DFT results

Within PBEsol, beta-lithium aluminide (at the r2SCAN equilibrium geometry) is found to have a ρ₀λ product (constant mean free path approximation) of 30.8 ×10⁻¹⁶ Ω m².
A Cl atom (in ClMoO2; bonded to Mo) of the adsorbed product of the step MoO2Cl2 → MoO2Cl* + Cl* on bare bixbyite In2O3(111) (coverage 0.56 per nm²) was studied in HSE06 ΔSCF on r²SCAN+rVV10 geometries (remark: not checked against measurements; the product may have lower forms), where its Cl 2p3/2 binding energy shift relative to Cl bonded to Mo in gas-phase MoO2Cl2 equals -1.27 eV.
Within transition-state theory on HSE06-D3(BJ)//r²SCAN+rVV10 with a ωB97M-V cluster correction, the etch step (*Si)2(*SiCl)SiCl + Br2(g) → (*Si)2SiBrCl + *SiBrCl (Br2 breaking the Si-Si dimer bond) on silicon (100) surface in the 2×1 reconstruction with one chlorine atom at each end of every dimer (lateral cell size: 1.18 nm²) (remark: r2SCAN+rVV10 missed its lab check on barriers; a lower path may exist) is found to have a log10 of the reaction rate per free site in s⁻¹ from the gas phase at 1 Torr and 25 °C of -10.4, a log10 of the reaction rate per free site in s⁻¹ from the gas phase at 1 Torr and 250 °C of -5.1, a log10 of the reaction rate per free site in s⁻¹ from the gas phase at 1 Torr and 600 °C of -2.1, a log10 k (k in s⁻¹, reaction from the adsorbed state, 25 °C) of -3.4 and a log10 k (k in s⁻¹, reaction from the adsorbed state, 250 °C) of 3.2.
the gas-phase dissociative ionization e⁻ + Sn(iPr)(NMe2)2 → Sn(iPr)(NMe2) + NMe2⁺ + 2 e⁻ was studied in B2GP-PLYP-D3(BJ)//ωB97X-D3(BJ) (remark: not checked against measurements; a ground state's spin is unsure; the ion is taken intact, though it has a lower isomer), where its reaction threshold energy from thermochemistry at 0 K equals 9.90 eV.
The reaction 1/2 N2(g) → N(surface) on Ru(0001) slab, initially bare, with N surface coverage of 7.9 atoms per square nanometre (in-plane supercell area: 0.76 nm2) was studied in rev-vdW-DF2//r²SCAN+rVV10 (remark: r2SCAN+rVV10 missed its lab check), where its average reaction energy from zero to this coverage equals -0.68 eV and its mean ΔE_rxn from 5.3 nm⁻² up to this coverage equals -0.18 eV.
A surface In atom (bonded to 4 O, and to Cl of the adsorbate; 1.1 Å below the adsorbate-free surface's top heavy atom) beside intact adsorbed GaCl3 on bare a-InGaZnO4 surface (θ = 0.86 nm⁻²) was studied in HSE06 ΔSCF on r²SCAN+rVV10 geometries (remark: its lab check passed, but had no case like this; one small patch, and a learned potential made the glass; partly dissociated, with a bond stretched by over 18%), where its In 3d5/2 BE shift from the substrate signal equals 0.05 eV.
the gas-phase dissociative electron attachment e⁻ + IrMe(CO)3 → IrMe(CO)2⁻ + CO was studied in B2GP-PLYP-D3(BJ)//ωB97X-D3(BJ) (remark: not checked against measurements), where its reaction threshold energy from thermochemistry at 0 K equals 0.18 eV.
Within r²SCAN+rVV10, a 5-atom Rh cluster on bare β-Si3N4(0001) (unreacted with the surface) (remark: this method missed its lab check; the surface is metastable, as it has a lower form; the flat form isn't level) is found to have an energy of the heaped or upright form less the flat-lying form of 0.87 eV.